Computed values

polar o-phase (Pca21) Hf0.5Zr0.5O2 (011) film with 8 layers of metal ions and vacuum on both sides, [001] polar axis, alternating Hf/Zr cation planes, F⁻ adsorption on the positive face and F-for-O substitution on the negative face, 3 of each per 75 Å² (1×2) cell; r²SCAN+rVV10 (remark: not checked against measurements; includes the effect of the field from its faces' net charge); excess normal force per unit width per face along the 5.25 Å cell edge (positive in tension): -0.61 N/m; excess stress per surface transverse to the 5.25 Å cell edge (positive values tensile): 3.81 N/m; abs. excess shear stress (per face, along the 5.25 Å cell axis): 0.32 N/m